compound, symmetry, method, result
Mg3Rh4Ga, "R-3m, no. 166", DFT-r2SCAN, average QTAIM atomic volume of Mg 5.0 Å^3; average QTAIM atomic volume of Rh 21.8 Å^3; average QTAIM atomic volume of Ga 12.1 Å^3
Sc3Rh4Al, R-3m, DFT-r2SCAN, width of the hyperbolic region 0.00 eV; ⟨ε2^inter⟩ (800–2500 nm) 51
SrLa2Si2, P4/mbm, DFT-r2SCAN, colour parameter L* 74; a* (CIELAB colour) 3; b* 0.00; C* 3
PuZnPN, "R-3m, no. 166", DFT-r2SCAN, electric field gradient Vzz at N -0.13 ×10²¹ V/m²; asymmetry parameter of the electric field gradient at N 0.00; magnitude of the N quadrupole coupling constant 0.062 MHz; highest N NQR frequency 0.047 MHz
calcium ferrate(IV), "Imma, no. 74", r2SCAN+U, average volume per atom 11 Å3/atom
Cs2SnSeS2, "C2/m, no. 12", r2SCAN+rVV10, hole effective mass along the b axis 0.82 m_e; hole eff. mass (16° from c) 4.8 m_e; hole effective mass at 16° from the normal to the bc plane 8.3 m_e
Sr2Ag2Sn3, "Cmcm, no. 63", DFT-r2SCAN, density of states at the Fermi level 0.36 per eV per atom
Y2Hf2Sn2N, "I4/mmm, no. 139", DFT-r2SCAN, electric field gradient Vzz at Sn -2.56 ×10²¹ V/m²; asymmetry parameter of the electric field gradient at Sn 0.00; electric field gradient Vzz at N 3.29 ×10²¹ V/m²; asymmetry parameter of the electric field gradient at N 0.00; magnitude of the N quadrupole coupling constant 1.62 MHz; highest N NQR frequency 1.22 MHz